Computed values

Q: What does LC-ωPBE-D3(BJ)/SMD//B3LYP-D4 give for the rupture of the Ge–H bond in GeH(GeH$_3$)F-H (a cluster representing germanium) on reaction with OH⁻ in aqueous medium (with 3 extra explicit water molecules and 1 M etchant, via an associative route) (remark: this method missed its lab check; no saddle was found, so a constrained structure stands in for it)?
A: The G(TS2) − G(separated reactants) for the Ge–H bond-breaking step at 25 °C is 102.7 kJ/mol.